TiTa (#11) by r2SCAN -> theoretical Eg^SOC 0.00 eV
Y4CTe2Se (#10) by HSE06 -> theoretical Eg^SOC 0.00 eV
Ba2Rh3Sn (#166) by r2SCAN -> theoretical Eg^SOC 0.00 eV
YCuMg14O16 (#123) by HSE06 -> theoretical Eg^SOC 2.18 eV
Ni5Rh6Pt (#65) by r2SCAN -> theoretical Eg^SOC 0.00 eV
Hf2NbZn (#123) by r2SCAN -> theoretical Eg^SOC 0.00 eV
NiAu5 (#38) by r2SCAN -> theoretical Eg^SOC 0.00 eV
Ni2Cu8Au (C2/m) by r2SCAN -> theoretical Eg^SOC 0.00 eV
SmCuPb (P63/mmc) by r2SCAN (remark: 4f levels left out) -> theoretical Eg^SOC 0.00 eV
TaFe (Pm-3m) by r2SCAN -> theoretical Eg^SOC 0.00 eV
Y3Mg4Au4 (#71) by r2SCAN -> theoretical Eg^SOC 0.00 eV
Ba2Pd4Sn3 (Cmce) by r2SCAN -> theoretical Eg^SOC 0.00 eV
Pt3BBi (#12) by HSE06 -> theoretical Eg^SOC 0.00 eV
Pd5IrTe12 (C2/m) by r²SCAN+rVV10 -> theoretical Eg^SOC 0.00 eV
ScSbTe (I4/mmm) by r²SCAN+rVV10 -> theoretical Eg^SOC 0.00 eV
Y6SnTe3S2 (#12) by HSE06 -> theoretical Eg^SOC 0.00 eV
Zr2Rh5Sb (#55) by HSE06 -> theoretical Eg^SOC 0.00 eV
FePd2Au3 (#2) by r2SCAN -> theoretical Eg^SOC 0.00 eV
TaCuGa (#139) by r2SCAN -> theoretical Eg^SOC 0.00 eV
Nb2Co3Ir3 (#6) by r2SCAN -> theoretical Eg^SOC 0.00 eV
BaYbCu2P2 (#164) by r2SCAN -> theoretical Eg^SOC 0.00 eV
Li2Au2GaGe (#187) by r2SCAN -> theoretical Eg^SOC 0.00 eV
Y2PtCu3Al4 (#115) by r2SCAN -> theoretical Eg^SOC 0.00 eV
BaCa2Pt2 (Cmc21) by r2SCAN -> theoretical Eg^SOC 0.00 eV
Ta8VC4S8 (#166) by r2SCAN -> theoretical Eg^SOC 0.00 eV
RhPd5Pt4 (#12) by r2SCAN -> theoretical Eg^SOC 0.00 eV
Ti6Sb2S (#189) by r2SCAN -> theoretical Eg^SOC 0.00 eV
Ta2Ru6B (Fm-3m) by r2SCAN -> theoretical Eg^SOC 0.00 eV
La2IrZn5 (Cmcm) by r2SCAN -> theoretical Eg^SOC 0.00 eV
FeRhIr2 (#123) by r2SCAN -> theoretical Eg^SOC 0.00 eV
LiMgPtSn (F-43m) by r2SCAN -> theoretical Eg^SOC 0.00 eV
Ba2Au4In3Sb (P-4m2) by r2SCAN -> theoretical Eg^SOC 0.00 eV